[DFT-LDA] FeNiB2 [P21/m], (010) surface, 7.5 Å film (remark: doubtful): E_vac − E_VBM = 5.5 eV
[r2SCAN meta-GGA] orthorhombic PdSe2, point defect Se(Pd)[0], Pd-rich environment, 24 atoms per supercell (remark: doubtful: it includes the strain energy of another functional's geometry): energy of formation = 2.4 eV
[DFT (PBE)] ZnYAsO(100) surface [P4/nmm], thickness t = 5.9 Å: average nearest-neighbour interatomic distance = 2.313 Å, film thickness (nucleus to nucleus) = 4.486 Å, shortest interatomic distance d_min = 2.130 Å
[PBE+D3(BJ)] VMo2WSO7 [Cm]: WMo2VS8–WMo2VO8 mixing energy (Cm endmembers as reference) = 34.80 meV atom⁻¹
[DFT (PBEsol)] Cu3KS2 [C2/m]: formation enthalpy = -0.5 eV/atom
[r2SCAN meta-GGA] greenockite (CdS): theoretical minimum direct band gap = 1.682 eV; vs experimental value: band gap = 2.5 eV (wurtzite)
[DFT (PBEsol)] NbTaK2O6 [Fm-3m], point defect V(K)[0], 40-atom supercell, referenced to the pure elements: energy of formation = 4.4 eV
[DFT (PBE)] A15 SnNb3 [Pm-3n]: lattice parameter a = 5.317 Å; vs experimental value: a = 5.29 Å (powder, 288 K, pulverized single crystal, X-ray diffraction)
[LDA (VWN)] antifluorite Li2S(110) surface, thickness t = 10.1 Å (remark: doubtful: it includes the strain energy of another functional's geometry): surface energy = 0.6 J m⁻²
[MACE-MPA-0 (machine-learned potential)] KCsNO8Br [F222]: volume = 19 Å³/atom
[DFT-LDA] Hf3TiO8 [I-42m], neutral Hf vacancy (8-fold site), 24-atom cell: total spin magnetic moment of the cell = 4 Bohr magnetons, maximum site-projected spin moment = 0.497 Bohr magnetons
[rVV10] Ge3Si [P3m1], point defect In(Ge) (site 2 of 6), substitution level 1/24 (remark: doubtful: it includes the strain energy of another functional's geometry): ΔE_sub = 0.8 eV